The Ru_Ni–O_Ni pair (with O off-center) in AlNi (No. 221) (CsCl structure, 108-atom host supercell, relaxed distance 4.04 Å, ideal site distance 2.86 Å, no common host neighbors, O with 4 Al and 1 Ni neighbors) was studied in PBEsol on rescaled r²SCAN geometries (remark: not checked against measurements; may include binding to the vacancy beside O), where its binding energy (positive if they attract) equals -0.014 eV.
The recoil ejection of H from the surface of initially bare Si(100), with buckled dimers (p(2×2)), then modified (added H: 8.5 per nm²) (kick along the outward normal to the H atom, which has 1 H-Si bond to the surface and is outermost, 1.18 nm² cell at 0 K) was studied in r²SCAN molecular dynamics (remark: not checked against measurements), where its outward kinetic energy left to the H once it has escaped (estimated after a recoil of 3.702 eV) equals 0.09 eV and its outward kinetic energy left to the H once it has escaped (estimated after a recoil of 5.207 eV) equals 1.65 eV.
Within PBEsol ΔSCF on HSE06 geometries, a C atom (bonded to 1 C at 1.56 Å and 3 Si at 1.91 to 1.94 Å; 1.7 Å from the defect's centre; 6.3 Å into the 4H-SiC from the interface at the Si face (0001) of 4H-SiC) at a Si vacancy (charge +1; spin moment 1 μB; 5.8 Å into the 4H-SiC from the interface at the Si face (0001) of 4H-SiC) in a stack of SiO2 on the basal planes of 4H-SiC (remark: atoms' shifts narrowly missed their lab check; one small model of the interface; the mean of any spin-split line; atoms move off their sites) is found to have a core-level C 1s binding-energy shift (relative to the same atom without the defect) of 1.02 eV.
The band of the C-C stretch of CH bonded to two C and Ru (mixed with the bend of CH bonded to two C and Ru; the higher in wavenumber of 2 such; 2 modes per cell) at the reacting site after the step RuCp2 → Ru(C5H5)* + C5H5* on bare Al(111) (1.1 nm² cell) was studied in rev-vdW-DF2 (remark: the product may have lower forms), where its mean length of the stretching bonds equals 1.434 Å.
Within r²SCAN on r²SCAN+rVV10 geometries, an F atom (bonded to C; F-C 1.33 Å; one of 6 alike) of intact adsorbed octafluorocyclobutane on pristine β-Si3N4(0001) (adsorption density 0.67 nm⁻²) (remark: the surface is metastable, as it has a lower form; at best metastable, as a reacted form is lower; less sure, as electrons probably drifted into a level that the hole pulls down) is found to have a Bader charge of F (with the core hole, counting its charge) of 0.08 e and an adsorbate's gain of Bader electrons with the core hole (which overstates the charge transfer) of 0.12.
the surface step Co(CO)4(ads) → Co(CO)3(ads) + CO(ads) on Co/Si-terminated CoSi(100) with a preadsorbed N(CH3)2 coverage of 2.6 nm⁻² (slab area 1.17 × 10⁻¹⁴ cm² per cell) was studied in optB88-vdW//rev-vdW-DF2 (remark: the same calculation in rev-vdW-DF2 missed its lab check on clean surfaces' barriers; an adsorbed state may be short-lived; it may split as it lands; the barrier may be too high, as the path starts above the reactants' lowest state; the saddle is mainly another motion than the bond's breaking), where its activation barrier from the adsorbed reactant equals 0.56 eV.
An N atom (in C4H11N2Sb; bonded to 2 C and Sb; accepting an H bond from O) of the adsorbed product of the step O-Sb(NMe2)2* + H → O-Sb(NMe2)(NMeCH2)* + H2 (earlier: Sb(NMe2)3 binds at O-H and loses NMe2 as HNMe2) on SiO2(101) (α-cristobalite, single SiOH: 4.9 nm⁻²) (adsorption density 0.61 nm⁻²) was studied in r²SCAN ΔSCF on r²SCAN+rVV10 geometries (remark: its lab check passed, but had no case like this; the product may have lower forms; less sure, as electrons probably drifted into a level that the hole pulls down), where its core-level N 1s binding energy (from the vacuum level of the adsorbate-free surface, calibrated to one measured line) equals 404.09 eV.
Within DD-RSH-CAM, Si substituting for P (Si_P) in ordered Ga0.25Al0.75P (No. 215) (ordered alloy) (remark: this method missed its lab check on levels) is found to have an emission width at 300 K (electron capture at charge 0) of 0.34 eV.
Within HSE06-D3(BJ)//r²SCAN+rVV10, the ligand transfer F* + In(CH3)3 → CH3* + InF(CH3)2, which hands CH3 to a top Al atom (originally bonded to 5 F) on α-AlF3(01-12) at the pentacoordinated surface site (periodic surface cell, 1.92 nm² in area) (remark: not checked against measurements) is found to have an adsorption energy before reaction (negative if bound) of -1.73 eV, a reaction energy (from the separated reactants to the separated products) of 1.54 eV, a reaction energy (from the separated reactants to the adsorbed products, before desorption) of -1.18 eV and a desorption energy of the gaseous product of 2.72 eV.
Within RPBE ΔSCF on r²SCAN+rVV10 geometries, a surface Ti atom (bonded to 5 N, and to C of the adsorbate; 0.2 Å above the adsorbate-free surface's top heavy atom) beside the adsorbed product of the step InMe3 → InMe2* + Me* on bare, unpassivated (100) TiN (adsorption density 0.86 nm⁻²) (remark: its lab check passed, but had no case like this; the product may have lower forms) is found to have a core-level Ti 2p3/2 binding-energy shift (relative to the substrate's own line) of 0.31 eV.
Within rev-vdW-DF2, atomic Cl adsorbed on Si-terminated tetragonal WSi2(112) precovered with 6.4 Br per nm² (1.24 nm² cell) (remark: the surface itself rearranges; the layer rearranges into a higher form than its reference, and a lower one may exist; the layer has a lower arrangement that the search missed) is found to have a net Bader charge on the adsorbate of -0.71 e, a work function change on adsorption of -0.08 eV and a highest harmonic wavenumber of the adsorbate of 344 cm-1.
Bi on Si's site in HfSiO4 (I41/amd) was studied in DD-RSH-CAM, where its distance from the Bi atom to its nearest neighbour, O (charge -4) equals 2.26 Å, its displacement of the Bi atom from the lattice site (charge -4) equals 0.83 Å, its distance from the Bi atom to its nearest neighbour, O (charge -5) equals 2.37 Å and its displacement of the Bi atom from the lattice site (charge -5) equals 1.03 Å.
One H2O molecule in amorphous Nb2O5 was studied in PBE0-D3(BJ) on r²SCAN+rVV10 geometries (remark: not checked against measurements; a learned potential made the glass; for the intact gas, which may also react with the glass; in some cells one of the path's saddles is unconfirmed, so the barrier may be too low, or a lower path may be missing, or what the saddle joins is unconfirmed, or the barrier is only a lower bound for its path, or the energy may include a settling of the glass), where its barrier to permeation (highest point of the easiest path through the glass, relative to the free gas, median over 5 cells) equals 0.23 eV.
Within DFT-r2SCAN, interstitial H at the metastable form of the coincidence interface of Si-terminated NiSi2(111) with N-terminated TiN(111) (one solute atom per 0.88 nm², matched at 7:12 surface cells, rotated by 10.9°, TiN strained by -2.8% and -2.8%) (remark: not checked against measurements; an idealized interface, with no sites tried inside the TiN; the clean interface may be only metastable; the fracture surfaces are metastable; the conductor would break within itself first) is found to have a free-surface segregation energy from an interstitial site in bulk NiSi2 (negative if bound) (solute on the NiSi2 fracture surface) of -2.51 eV.
polar orthorhombic (Pca21) HfO2 with Gd on 12.5% of the cation sites and compensating vacancies on 3.12% of the O sites (Hf28Gd4O62 SQS (one configuration), (111) film strained biaxially by -2%, collective polarization reversal with role reversal of polar and spacer layers) was studied in r²SCAN+rVV10 (remark: includes an atom's hop to another site), where its mean travel of the anions relative to the cations equals 0.504 Å and its effective charge of an anion over its travel equals -1.97 e.
Within rev-vdW-DF2, the sublimation In2(C2H6NO)2(Et)4(s) → In2(C2H6NO)2(Et)4(g) (C2H6NO has SMILES NCC[O-]) (P21/c molecular solid, 2 f.u. in each primitive cell, hypothetical packing borrowed from the analogous aluminum compound) (remark: this method missed its lab check on differences between like compounds) is found to have a change in zero-point energy on sublimation of -3.6 kJ/mol.